amorphous In-Ga-O with In:Ga = 3:1, In atom (with a share of the trapped electrons; neighbours O at 2.09, 2.22, 2.27 and 2.29 Å; nearest metal In at 2.86 Å; 2.52 Å from the defect) at interstitial H (charge -1; as a hydroxyl; nearest metals In at 2.5 Å, In at 2.6 Å, In at 2.8 Å, In at 3.0 Å and In at 3.3 Å)
functional: HSE06 ΔSCF on r2SCAN geometries
remark: not checked against measurements; a learned potential made the glass; it may ionize in a larger cell; metals trap two of the electrons, and in HSE06 such forms are almost never as stable as charge +1; without the cell's charged background, about 0.2 eV higher per unit of positive charge
indium 3d core-level binding energy minus its mean value in the film without defects: -0.30 eV